Task: estimate the DD-PBE0 on HSE06 geometries result for a nearest-neighbor W_Hf–N_O pair in ordered Hf0.5Zr0.5O2 [Pc] (polar orthorhombic phase, Hf and Zr in alternate (001) planes, charge 0, spin 1/2, on the O site with 2 Hf and 1 Zr at a mean 2.11 Å, about C1 symmetry, nucleus: Zr with 7 O at 2.04 to 2.28 Å, 3.4 Å from the atom with the most spin) (remark: hardly checked against measurements for such a metal; the isotropic part lacks core polarization).
Answer: b(⁹¹Zr) (axial hf coupling, A∥ = a + 2b) -0.86 MHz

Q: What does DD-PBE0 on HSE06 geometries give for S_O in monoclinic ZrO2 (charge +3, spin 1/2, on the O site with 3 Zr at a mean 2.09 Å, about C1 symmetry, nucleus: Zr with 7 O at 2.02 to 2.38 Å, 3.46 Å from the atom with the most spin) (remark: this charge is never the stable one; the isotropic part lacks core polarization)?
A: The b(⁹¹Zr) (axial hf coupling, A∥ = a + 2b) is -1.81 MHz.

Task: estimate the HSE06 result for a vacancy of O next to a vacancy of Si in ZrSiO4 [I41/amd] (charge -1, spin 1/2, about C1 symmetry, nucleus: Zr with 8 O at 2.07 to 2.28 Å, 2.07 Å from the atom with the most spin) (remark: this charge is never the stable one; the isotropic part lacks core polarization).
Answer: b(⁹¹Zr) (axial hf coupling, A∥ = a + 2b) -2.98 MHz